Calculated properties

| Formula | Space group | Case | Method | Result |
|---|---|---|---|---|
| half-Heusler ScPdSb | F-43m, #216 | H_i center | hybrid DFT (HSE06) | trap level Et − Ev (0/-) 0.02 eV; trap depth Ec − Et (0/-) 0.45 eV |
| tetragonal TiFe2B2 | I4/mmm, #139 | - | r2SCAN + SOC | Ti orbital moment for magnetization along the a axis -0.014 μ_B; Fe orbital moment for magnetization along the a axis 0.039 μ_B |